First-principles data

| Crystal | Case | Theory | Remark | Result |
|---|---|---|---|---|
| nitrogen dangling bond with three Ga neighbours plus an added F atom, near the interface of an Al$_2$O$_3$ on GaN(0001) stack | 1.3 Å into the GaN from interface 2, the N face, (000-1), of GaN against Al2O3 | HSE06 | one site in one model; the passivant doesn't stay bonded at the defect; the defect moves or rebonds away from this site; its depth differs with its charge | length of the F atom's shortest bond, to Al (charge state -2) 1.817 Å; intrinsic atomic orbital (IAO) charge of the F atom (charge state -2) -0.53 e |
| amorphous 5:1:3 indium-gallium-zinc oxide | O atom (bonded to 2 In, 1 Ga and 1 Zn; to 2 In and 2 Zn without the defect; 2.61 Å from the defect) at an O vacancy holding one H (charge -1; as H on metal; the missing O was bonded to 2 In and 2 Zn; nearest metals In at 1.6 Å, In at 2.0 Å, Zn at 2.1 Å, Zn at 3.2 Å and Zn at 3.5 Å) | r2SCAN | not checked against measurements; a learned potential made the glass; metals trap two of the electrons, and in HSE06 such forms are almost never as stable as charge +1; without the cell's charged background, about 0.2 eV higher per unit of positive charge; with the core hole its sign may differ | initial-state O 1s binding-energy shift (relative to its element's mean in the defect-free film) 0.18 eV; initial-state O 1s binding-energy shift (relative to the same atom without the defect) 0.26 eV |